According to PBEsol, CdIn2TeSSe2 (P1, no. 1) has an enthalpy of formation of -0.49 eV/atom.
According to PBEsol, Mg3Y6CuNi2 (Cmmm, no. 65) has an enthalpy of formation of -0.21 eV/atom.
At the rMS-RPBEl level, Ta2Ru (I4/mmm, no. 139) shows an enthalpy of formation of -0.30 eV/atom.
According to vdW-DF-cx, La6Al2O (Fm-3m, no. 225) (remark: doubtful: it includes the strain energy of another functional's geometry) has an enthalpy of formation of -0.78 eV/atom.
At the SevenNet-0 (machine-learned potential) level, ordered Hg0.8Zn0.2S (I-4m2, no. 119) shows an enthalpy of formation of -0.25 eV/atom.
According to r2SCAN+D3(BJ), In2Se2S (Cm, no. 8) has an enthalpy of formation of -0.73 eV/atom.
According to PET-OMat-S (machine-learned potential), ZrTaNiSi3 (Amm2, no. 38) has an enthalpy of formation of -0.48 eV/atom.
At the LAK level, BaPdO3 (P6_3mc, no. 186) (remark: doubtful: it includes the strain energy of another functional's geometry) shows an enthalpy of formation of -1.70 eV/atom.
At the rev-vdW-DF2 level, VSn2S2Se4 (P3m1) (remark: doubtful: it includes the strain energy of another functional's geometry) shows an enthalpy of formation of -0.47 eV/atom.
At the r2SCAN+D3(BJ) level, LaBiO2I2 (P4mm, no. 99) shows an enthalpy of formation of -2.19 eV/atom.
According to MS1, Zr4Ti4Si3Ge (I4mm, no. 107) (remark: doubtful: it includes the strain energy of another functional's geometry) has an enthalpy of formation of -0.75 eV/atom.
At the PBEsol level, TiAu4 (I4/m, no. 87) shows an enthalpy of formation of -0.33 eV/atom.